DFT results

r2SCAN meta-GGA predicts that Eu2Pt3CuSi4 (space group P-4m2) has a density of states at the Fermi energy including spin-orbit interaction of 0.80 per eV per atom.
r2SCAN meta-GGA gives Ca3Mg2Al9 (space group Immm) a nearest-neighbour spacing d(Al–Al) of 2.65 Å, a minimum Mg–Al interatomic distance of 2.80 Å and a minimum Ca–Al interatomic distance of 3.19 Å.